At the r2SCAN level, F$_{6}$KSr$_{2}$ (space group Immm, #71) shows a nearest-neighbour spacing d(F–F) of 1.96 Å, a d$_{NN}$(Sr–F) of 2.45 Å and a d$_{NN}$(K–F) of 2.70 Å. At the r2SCAN level, CrLa$_{2}$O$_{6}$ (space group C2/c, #15) shows a d$_{NN}$(Cr–O) of 1.63 Å and a d$_{NN}$(La–O) of 2.37 Å. At the r2SCAN+rVV10 level, C20H18F8I2N4O2 (space group P-1) shows a d$_{NN}$(C–I) of 2.19 Å. At the r2SCAN level, AgSc$_{3}$Zn$_{8}$ (space group R3m, #160) shows a nearest-neighbour spacing d(Zn–Zn) of 2.56 Å, a d$_{NN}$(Sc–Zn) of 2.97 Å and a d$_{NN}$(Ag–Zn) of 3.01 Å. At the r2SCAN level, F$_{5}$ThTl (space group P2$_{1}$/c, #14) shows a d$_{NN}$(Th–F) of 2.23 Å and a d$_{NN}$(Tl–F) of 2.73 Å. At the r2SCAN+rVV10 level, RbNiUSe3 (space group Cmcm) shows a d$_{NN}$(Ni–Se) of 2.40 Å, a d$_{NN}$(U–Se) of 2.79 Å and a d$_{NN}$(Rb–Se) of 3.41 Å. At the r2SCAN+U level, Cl$_{6}$GaKU (space group P-31c, #163) shows a d$_{NN}$(U–Cl) of 2.64 Å, a d$_{NN}$(Ga–Cl) of 2.99 Å and a d$_{NN}$(K–Cl) of 3.18 Å. According to r2SCAN, Ru$_{5}$ScZr$_{4}$ (space group P4/mmm, #123) has a d$_{NN}$(Zr–Ru) of 2.76 Å and a d$_{NN}$(Sc–Ru) of 2.83 Å. According to r2SCAN+rVV10, MoS$_{2}$Se$_{4}$W$_{2}$ (space group P3m1, #156) has a d$_{NN}$(Mo–S) of 2.42 Å and a d$_{NN}$(W–Se) of 2.52 Å. According to r2SCAN, CuMgScSe$_{3}$ (space group P2$_{1}$/m, #11) has a d$_{NN}$(Cu–Se) of 2.40 Å, a d$_{NN}$(Sc–Se) of 2.68 Å and a d$_{NN}$(Mg–Se) of 2.80 Å. According to r2SCAN, Au$_{7}$GaZn$_{3}$ (space group C2/m, #12) has a d$_{NN}$(Au–Ga) of 2.46 Å and a d$_{NN}$(Au–Zn) of 2.58 Å. At the r2SCAN level, As$_{3}$Na$_{5}$Si (space group P2$_{1}$/c, #14) shows a d$_{NN}$(Si–As) of 2.36 Å and a d$_{NN}$(Na–As) of 2.92 Å. According to r2SCAN, ordered Ba$_{0.5}$Sr$_{0.5}$Au$_{2}$ (space group Immm, #71) has a nearest-neighbour spacing d(Au–Au) of 2.77 Å, a d$_{NN}$(Sr–Au) of 3.37 Å and a d$_{NN}$(Ba–Au) of 3.41 Å. At the r2SCAN+rVV10 level, Hg3Br5F (space group P-1) shows a d$_{NN}$(Hg–F) of 2.07 Å and a d$_{NN}$(Hg–Br) of 2.44 Å. According to r2SCAN+rVV10, C$_{10}$H$_{18}$N$_{2}$S$_{2}$ (space group C2/c, #15) has a d$_{NN}$(C–H) of 1.09 Å, a d$_{NN}$(C–N) of 1.33 Å and a d$_{NN}$(C–S) of 1.67 Å. At the r2SCAN level, Ca$_{2}$Ga$_{3}$Ni (space group P6$_{3}$/mmc, #194) shows a d$_{NN}$(Ni–Ga) of 2.60 Å and a d$_{NN}$(Ca–Ga) of 3.06 Å. At the r2SCAN level, Ho$_{3}$InS$_{6}$ (space group Pnnm, #58) shows a d$_{NN}$(In–S) of 2.45 Å and a d$_{NN}$(Ho–S) of 2.71 Å. According to r2SCAN, Mg4AgAu3 (space group R-3m) has a d$_{NN}$(Mg–Au) of 2.80 Å and a d$_{NN}$(Mg–Ag) of 2.85 Å. At the r2SCAN level, Ag$_{2}$In$_{5}$Sc$_{4}$ (space group P2/m, #10) shows a nearest-neighbour spacing d(Ag–Ag) of 2.73 Å, a d$_{NN}$(Ag–In) of 2.83 Å, a d$_{NN}$(Sc–Ag) of 2.97 Å and a nearest-neighbour spacing d(In–In) of 3.01 Å. According to r2SCAN, Mn2Fe3Zn (space group P4/mmm) has a nearest-neighbour spacing d(Fe–Fe) of 2.58 Å, a nearest-neighbour spacing d(Mn–Mn) of 2.58 Å and a nearest-neighbour spacing d(Zn–Zn) of 2.58 Å. At the r2SCAN+rVV10 level, BiSb$_{2}$ (space group Cm, #8) shows a nearest-neighbour spacing d(Sb–Sb) of 2.90 Å and a d$_{NN}$(Bi–Sb) of 2.99 Å. At the r2SCAN level, CrNi$_{7}$ (space group P4/mmm, #123) shows a nearest-neighbour spacing d(Ni–Ni) of 2.46 Å and a d$_{NN}$(Cr–Ni) of 2.48 Å. According to r2SCAN, AgAl$_{4}$Mg (space group C2/m, #12) has a nearest-neighbour spacing d(Al–Al) of 2.83 Å, a d$_{NN}$(Ag–Al) of 2.84 Å and a d$_{NN}$(Mg–Ag) of 2.88 Å. According to r2SCAN, GeIr$_{2}$Nb$_{2}$Si (space group Pm, #6) has a d$_{NN}$(Ir–Si) of 2.54 Å, a d$_{NN}$(Nb–Ir) of 2.54 Å and a d$_{NN}$(Ir–Ge) of 2.58 Å. At the r2SCAN level, Au$_{2}$BaF$_{8}$ (space group I422, #97) shows a d$_{NN}$(Au–F) of 1.93 Å and a d$_{NN}$(Ba–F) of 2.69 Å. At the r2SCAN level, Y8CoAg2 (space group Cm) shows a d$_{NN}$(Y–Co) of 2.51 Å and a d$_{NN}$(Y–Ag) of 2.95 Å. At the r2SCAN level, FeGa$_{3}$Hf$_{4}$ (space group Pmm2, #25) shows a nearest-neighbour spacing d(Ga–Ga) of 2.49 Å, a d$_{NN}$(Fe–Ga) of 2.52 Å, a d$_{NN}$(Hf–Fe) of 2.62 Å and a d$_{NN}$(Hf–Ga) of 2.75 Å. According to r2SCAN, Cu$_{2}$SrZn$_{4}$ (space group I4/mmm, #139) has a nearest-neighbour spacing d(Zn–Zn) of 2.54 Å, a nearest-neighbour spacing d(Cu–Cu) of 2.56 Å and a d$_{NN}$(Sr–Zn) of 2.91 Å. According to r2SCAN+rVV10, Cs$_{4}$ErLa$_{3}$S$_{8}$ (space group R-3m, #166) has a d$_{NN}$(Er–S) of 2.78 Å, a d$_{NN}$(La–S) of 2.89 Å and a d$_{NN}$(Cs–S) of 3.48 Å. According to r2SCAN+rVV10, AuBr$_{3}$Rb$_{4}$ (space group Cmmm, #65) has a d$_{NN}$(Rb–Br) of 3.41 Å and a d$_{NN}$(Rb–Au) of 3.43 Å. At the r2SCAN level, PrNdN2 (space group R-3m) shows a d$_{NN}$(Nd–N) of 2.58 Å and a d$_{NN}$(Pr–N) of 2.60 Å. According to r2SCAN, AgPd$_{2}$RhSc$_{4}$ (space group R-3m, #166) has a d$_{NN}$(Sc–Rh) of 2.76 Å, a d$_{NN}$(Sc–Pd) of 2.77 Å and a d$_{NN}$(Sc–Ag) of 2.90 Å.